| Crystal | Symmetry | Functional | Result |
|---|---|---|---|
| K2Bi2MnTe5 | #8 | r2SCAN meta-GGA | net magnetic moment 0.00 μB per atom |
| NaCo2F6 | #5 | r2SCAN+U | density 3.81 g/cm³; energy above competing phases 16 meV/atom |